r²SCAN gives the recoil ejection of HfBr from the surface of hydroxylated monoclinic HfO2(001), with 7.6 bridging OH per nm², then modified (OH replaced by Br: 3.8 per nm²) (HfBr kicked as a unit along the outward surface normal, shared ligands included, bound by 5 Hf-O and 1 Br-Hf bonds, Hf 2.60 Å below the topmost atom, 1.06 nm² supercell, T = 0 K) an avg. Bader charge (bonded O neighbors, pre-kick) of -1.31 e.